Formula & System & Method & Remark & Result \\
\hline
gas-phase oxidative addition of HF to Ru(CO)$_4$ to form RuHF(CO)$_4$ & - & ωB97X-D3(BJ) & - & activation entropy ΔS‡ at 298 K and 1 bar for the singlet pathway from isolated reactants -138.3 J/(mol K); change in zero-point energy on going from the free reactants to the singlet transition state -3.1 kJ/mol \\
wurtzite GaN containing 33.3 at.% gadolinium relative to total cations & (0001) film at +1% biaxial strain, one quasi-random Ga32Gd16N48 cell, lowest unconstrained path found for polarization reversal in 48 formula units & DFT-LDA & not checked against measurements & activation barrier for ferroelectric switching 52.1 meV per formula unit \\
amorphous In-Ga-Zn oxide (In:Ga:Zn = 4:2:3) & O atom (bonded to 3 In; 2.72 Å from the defect) at interstitial H (charge -1; as a hydroxyl; nearest metals Zn at 2.4 Å, In at 2.7 Å, In at 2.8 Å, In at 2.8 Å and Ga at 3.4 Å) & HSE06 on r2SCAN geometries & such values missed their lab check; a learned potential made the glass; it may ionize in a larger cell; metals trap two of the electrons, and in HSE06 such forms are almost never as stable as charge +1; includes a lasting rearrangement of the glass & ¹⁷O NMR quadrupolar coupling parameter C_Q 6.40 MHz \\
amorphous Ga-Zn oxide (Ga:Zn = 1:2) & Ga atom (bonded to 5 O at 1.84 to 2.14 Å), defect-free, quenched sample 5 & r2SCAN with semicore states & such values missed their lab check; a learned potential made the glass & ⁷¹Ga C_Q -24.9 MHz \\